First-principles data

Formula, Method, Remark, Em of the substitutional Nb–Rh vacancy pair [eV]
Nb diffusion in bulk Rh, PBEsol, the same calculation in r2SCAN missed its lab check, 2.09